Computed values

LDA against the same structure run on strontium metaphosphate (SrP2O6) in C2, No. 5, compare: structure finished: E − E_ref (LDA, ref: lower-energy structure in the trial report) = 50 meV atom⁻¹
DFT (r2SCAN) run on Pd2V3TeS6 in P-62m, No. 189 finished: formation energy = -0.83 eV per atom
r2SCAN+U run on lithium vanadium oxyfluoride (Li2VO2F) in P-3m1, No. 164 finished: spin polarisation of the current along its most favourable direction = 0.0 %, largest altermagnetic splitting between spin-up and spin-down bands = 0.00 eV, mean altermagnetic band splitting = 0.000 eV
hybrid DFT (HSE06) run on CsCd2AlTe4 (cesium cadmium aluminum telluride) in C2221, No. 20 finished: calculated band gap = 1.66 eV
DFT (r2SCAN) run on Lu3Cu4Ge4 (lutetium copper germanide) in Immm, No. 71 finished: net magnetic moment μ = 0.00 μ_B/atom
DFT (r2SCAN) run on Li2MgGe (lithium magnesium germanide) in P4/mmm, No. 123 finished: density = 2.77 g/cc, cohesive energy (E_coh) = 2.53 eV per atom, electronic DOS g(E_F) = 0.15 per eV per atom
DFT (r2SCAN) run on LiRhH3 (lithium rhodium hydride) in Pm-3m, No. 221 finished: net magnetic moment μ = 0.00 μ_B/atom
hybrid DFT (HSE06) run on TlAg3Se2 in P-3m1 finished: formation energy = -0.22 eV per atom [observed: TlAg3Se2 (phase not stated): formation enthalpy -113.5 kJ/mol, or -0.1961 eV/atom (298 K, EMF)]
DFT-PBE run on Ba2EuI4Br2 in P-1, No. 2 finished: formation energy = -1.88 eV per atom
DFT (r2SCAN) run on hafnium oxysulfide (HfOS) in P4/nmm, No. 129 finished: average volume per atom = 13.5 Å3/atom
DFT (r2SCAN) run on MgIn2Se4 in R-3m finished: average volume per atom = 27.9 Å3/atom
DFT (r2SCAN) run on Ti2FeCo3Si2 in Pn-3m finished: density = 6.91 g/cc, formation energy with respect to competing phases = 25 meV atom⁻¹, cohesive energy (E_coh) = 5.31 eV per atom, electronic DOS g(E_F) = 0.30 per eV per atom